{"formula": "HfSn2S5Se", "case": "sheet", "xc": "DFT-LDA", "ionization potential [eV]": 6.3}
{"formula": "Zn3S2Se", "sg": "Imm2", "case": "(010) surface, 11.6 Å film", "xc": "GGA-PBEsol", "ionization potential [eV]": 5.8}
{"formula": "CdHgSSe", "sg": "R3m, No. 160", "case": "(11-20) facet, 4.2 Å film", "xc": "HSEsol", "ionization potential [eV]": 6.1}
{"formula": "TiAsI", "sg": "P3m1, No. 156", "case": "2D form, 2 layers", "xc": "HSEsol", "remark": "doubtful", "ionization potential [eV]": 6.1}
{"formula": "Cu4OS", "sg": "P-43m, No. 215", "case": "(110) facet, 9.6 Å film", "xc": "PBE+U", "ionization potential [eV]": 5.6}
{"formula": "GaAl4P4As", "sg": "R3m", "case": "(11-20) surface, 7.8 Å film", "xc": "r²SCAN", "ionization potential [eV]": 5.9}
{"formula": "Al2CO", "sg": "P-6m2, No. 187", "case": "(11-20) facet, 8.7 Å film", "xc": "GGA-PBE", "ionization potential [eV]": 5.1}
{"formula": "HfZrO4", "sg": "Pmmn", "case": "(010) surface, 7.1 Å film", "xc": "LAK", "ionization potential [eV]": 6.2}